the third intermediate in the aqueous cleavage of the Si-N bond of Si(NH2)(OH)2-N(SiH3)2 (a cluster model of silicon nitride) by two HF, 3 further explicit waters, etchant at 1 mol/L, its parts already together, associative path; at this point: adduct by B3LYP-D4/C-PCM -> Si-N distance (bond to the leaving group) 1.813 Å
O interstitial in amorphous Ga2O3, at a site where it rests at charge 0 as a peroxide ion, with O bonded to Ga at 2.14 Å, Ga at 2.16 Å, and O bonded to Ga at 1.84 Å by HISS (remark: a learned potential made the glass; not checked against measurements, and a related check on crystals missed; a single hole may be bound too weakly; one site in one model; a lower form of another sort isn't counted) -> transition level above valence band (-1/-2) 1.68 eV
1L WS2 covered by amorphous HfO2, O vacancy (charge +2; 2.1 Å into the amorphous HfO2 from the interface; nearest its centre are O at 1.9 Å, O at 2.4 Å and Hf at 2.4 Å) in a stack by PBEsol on HSE06+D3(BJ) geometries (remark: atoms' shifts narrowly missed their lab check; one small model of the interface; includes a wider rearrangement of the stack) -> initial-state S 2p binding-energy shift caused by the defect (one atom 3.7 Å from the defect's centre) 0.17 eV, initial-state Hf 4f binding-energy shift caused by the defect (one atom 3.8 Å from the defect's centre) 0.49 eV, initial-state O 1s binding-energy shift caused by the defect (one atom 4.0 Å from the defect's centre, the lower in value of 2 sorts there) 0.29 eV, initial-state O 1s binding-energy shift caused by the defect (one atom 4.0 Å from the defect's centre, the higher in value of 2 sorts there) 0.88 eV, initial-state Hf 4f binding-energy shift caused by the defect (one atom 4.1 Å from the defect's centre) 0.56 eV
amorphous In-Ga-Zn-O (In:Ga:Zn = 5:1:3), In atom (bonded to 6 O; 3.82 Å from the defect) at an O vacancy with one H 2.5 Å away (charge -1; as H on metal; the missing O was bonded to 3 In and 1 Zn; the metals nearest to the vacant site are In at 1.6 Å, In at 1.8 Å, Zn at 2.7 Å, In at 2.7 Å and In at 3.3 Å) by LAK on r2SCAN geometries (remark: such values missed their lab check, which had only other elements; a learned potential made the glass; metals trap two of the electrons, and in HSE06 such forms are almost never as stable as charge +1) -> quadrupole coupling C_Q of ¹¹⁵In -41 MHz
amorphous In-Ga-Zn-O (In:Ga:Zn = 1:2:1), O atom (bonded to 1 In, 2 Ga and 1 Zn at 1.92 to 2.18 Å), defect-free, quenched sample 8 by LAK on r2SCAN geometries (remark: such values missed their lab check; a learned potential made the glass) -> quadrupole coupling C_Q of ¹⁷O -1.27 MHz
HF2⁻-mediated Si–N bond scission in the SiCN model cluster SiF3-N(CH3)2 in water, 3 further explicit waters, etchant at 1 mol/L, associative path by r2SCAN-D4/SMD//B3LYP-D4 (remark: this method missed its lab check) -> Gibbs energy of the reactant complex relative to the separated reactants (25 °C) 28.8 kJ/mol, Gibbs energy of the first transition state relative to the separated reactants (Si-F forms and H transfer, 25 °C) 33.5 kJ/mol, Gibbs energy of the first intermediate relative to the separated reactants (adduct, 25 °C) -13.6 kJ/mol, Gibbs energy of the second transition state relative to the separated reactants (2 H transfers, 25 °C) -12.4 kJ/mol, Gibbs energy of the second intermediate relative to the separated reactants (adduct, 25 °C) -64.4 kJ/mol, Gibbs energy of the third transition state relative to the separated reactants (Si-F forms, 25 °C) -49.9 kJ/mol
the reactant complex of the gas-phase abstraction Sc(MeCp)3 + CH3 → Sc(cyclo[C(CH2)CHCHCHCH])(MeCp)2 + CH4, doublet by ωB97X-D3(BJ) -> entropy at 298 K and 1 bar relative to the separated reactants -119.5 J/(mol K), Sc-C distance (additional bond between the two reactants) 2.23 Å, Sc-C Mayer bond order (additional bond between the two reactants) 1.03, total Hirshfeld charge on the first reactant's atoms 0.31 e, net spin population on the first reactant's atoms 0.99
elementary step BI3* + * → BI2* + I* on Mo(321) by optB88-vdW//rev-vdW-DF2 (remark: the same calculation in rev-vdW-DF2 missed its lab check; an adsorbate has partly split; the saddle is mainly another motion than the bond's breaking; a reactant or product has no intact minimum; further bonds break past the saddle) -> activation barrier from the adsorbed reactant 0.17 eV